Computed values

SiO2 on Si0.75Ge0.25(001) with the in-plane lattice parameter of the Si0.75Ge0.25 fixed to that of Si, Si dangling bond (backed by two Si and one Ge, a model of the Pb1 centre) with B in place of the Si near the interface, 1.0 Å from interface 1 on the Si0.75Ge0.25 side | r2SCAN (remark: one site in one model; not checked against measurements) | passivation reaction energy (negative if exothermic) exchanging atoms with α-rhombohedral B and Si (Fermi level at mid-gap of Si0.75Ge0.25) 0.05 eV